DFT results

When Ga on Mg's site in MgO (Fm-3m) (charge 0, spin 1/2, about Oh symmetry, nucleus: Mg with 6 O at 2.10 Å, 5.95 Å from the atom with the most spin, mean of 12 alike) is calculated with HSE06 (remark: this charge is never the stable one; the isotropic part lacks core polarization), the ²⁵Mg Fermi contact term a_iso is -0.98 MHz and the ²⁵Mg axial hyperfine parameter b (A∥ = a + 2b) is -0.02 MHz.